Calculated properties

| formula | space group | system | method | remark | result | measured |
|---|---|---|---|---|---|---|
| PtGeTe | Pmn21 | - | HSE06 | - | formation energy from the elements -0.5 eV per atom | - |
| LaSe2 | Immm | +1.5% biaxial strain in the (010) plane | r²SCAN | - | mean atomic volume 30 Å³ per atom | - |
| MgHfZn2 | Fm-3m | - | PBEsol | - | mean atomic volume 17 Å³ per atom | - |
| TiIrRhIn | I-4m2 | - | LDA | - | mean atomic volume 15 Å³ per atom | - |
| NaAgMgSnS4 | I-4 | - | vdW-DF3-opt2 | doubtful | directionally averaged hole effective mass (harmonic mean) 1.238 m_e | - |
| Zr2AgZn6 | P6/mmm | - | SCAN | doubtful: it includes the strain energy of another functional's geometry | formation energy from the elements -0.2 eV per atom | - |
| Sr3PbSe4 | P4/mmm | -1% biaxial strain in the (001) plane | r²SCAN | without LO-TO splitting | highest Γ-point phonon frequency 156 cm^-1 | - |
| SbRh3 | Pm-3m | +2.4% biaxial strain in the (001) plane | PBEsol+SOC | without LO-TO splitting | highest Γ-point phonon frequency 228 cm^-1 | - |
| ordered In0.8Al0.2Sb | I-4m2 | - | PBEsol | - | arithmetic mean of the Voigt and Reuss shear moduli 21.52 GPa; VRH Young's modulus 55.54 GPa; C11 77.44 GPa; C12 21.42 GPa; C13 34.38 GPa; C33 62.27 GPa | - |
| SnSiC | Imm2 | - | HSE06 | without LO-TO splitting | highest Γ-point phonon frequency 633 cm^-1 | - |
| ordered In0.25Ga0.75Sb | Cm | - | HSE06 | - | computed band gap 0.4 eV | In0.25Ga0.75Sb (alloy, F-43m): band gap = 0.5 eV (polycrystal, 300 K, electrical and optical) |
| Li2Na2ZrS3Se | P1 | - | PET-OMat-S (machine-learned potential) | without LO-TO splitting | highest Γ-point phonon frequency 379 cm^-1 | - |
| Cs3K3BrCl2I3 | Cm | - | PET-OMAD-S (machine-learned potential) | - | arithmetic mean of the Voigt and Reuss shear moduli 5.68 GPa; VRH Young's modulus 14.75 GPa; highest Γ-point phonon frequency of the simulation cell 113.4 cm^-1; E_mix (ref. CsKBrI and CsKClI, both R3m) 0.871 meV/atom; Poisson's ratio (Hill) 0.298; polycrystalline P-wave velocity 2.408 km/s | - |
| Ag2CaSnCl6 | R3 | - | HSE06 | - | computed band gap 4.4 eV | - |
| Sr2SnO4 | P21/m | - | r2SCAN+rVV10 | - | formation energy from the elements -2.5 eV per atom | - |
| cinnabar (HgS) | P3221 | - | GW (G0W0@r2SCAN) | - | computed band gap 2.1 eV | band gap = 2.03 eV (α, direct) |
| HfNiSi4 | R-3m | - | PET-OMat-S (machine-learned potential) | - | C44 75.97 GPa; Poisson's ratio (Hill) 0.291; polycrystalline P-wave velocity 5.947 km/s; S-wave velocity of the polycrystalline material 3.230 km/s; Debye temperature derived from elastic moduli 428.7 K | - |
| SrHg3F8 | Pm-3m | - | LDA | - | mean atomic volume 14 Å³ per atom | - |
| NaO3 | P21 | at 5 GPa | r²SCAN | - | nearest-neighbor distance averaged over all atoms 1.572 Å; shortest center-to-vertex distance in the O coordination polyhedron 1.334 Å; maximum first-shell bond length around oxygen 1.349 Å | - |
| ordered Rb0.5Cs0.5O3 | Cmmm | - | r²SCAN | - | lowest optical phonon frequency at Γ (imaginary shown as negative) 29.59 cm^-1 | - |
| CsRbLiInH6 | P3m1 | -0.8% biaxial strain in the (0001) plane | PBEsol | without LO-TO splitting | highest Γ-point phonon frequency 1333 cm^-1 | - |
| SrCa2Al2As4 | C2/m | - | PET-OMat-S (machine-learned potential) | - | mean atomic volume 27 Å³ per atom | - |
| CaGaAlS4 | Cmcm | - | r2SCAN+rVV10 | - | formation energy from the elements -1.5 eV per atom | - |
| BaSrSc2Se6 | Cm | - | PBEsol | - | bulk modulus B 30 GPa | - |
| HgCd5S4Te2 | R3 | - | Stillinger-Weber (force field) | - | lowest optical phonon frequency at Γ (imaginary shown as negative) 68.84 cm^-1 | - |
| ScGa2AlN4 | P-4m2 | - | rSCAN | - | conduction-band effective mass 0.30 m_e | - |
| Ba2SrMgAg2 | I4/mmm | - | r²SCAN | - | density of electronic states g(E) within roughly 0.4 eV on either side of the Fermi level 0.817 states/eV per atom; highest Γ-point phonon frequency of the simulation cell 153.8 cm^-1; E_mix (ref. Ba3MgAg2 and Sr3MgAg2, both P4/mmm) -1.698 meV/atom | - |
| CdCu2GeTeSe3 | Cm | - | PBEsol | - | bulk modulus B 62 GPa | - |
| RbCdLaF6 | P312 | - | SevenNet-0 (machine-learned potential) | - | arithmetic mean of the Voigt and Reuss shear moduli 9.37 GPa; VRH Young's modulus 24.40 GPa; C11 44.01 GPa; C12 25.57 GPa; C13 11.32 GPa; C33 20.98 GPa | - |
| BiSb3S4O4 | Amm2 | - | MACE-MPA-0 (machine-learned potential) | - | mean atomic volume 18 Å³ per atom | - |
| PbZn4Se2Te3 | R3m | on the lattice of CdZn4Se2Te3 | HSE06 | - | nearest-neighbor distance averaged over all atoms 2.543 Å; Pb-site bond length averaged over the 4 nearest neighbours 2.911 Å | - |
| WAg5 | R32 | - | HSE06 | - | formation energy from the elements 0.7 eV per atom | - |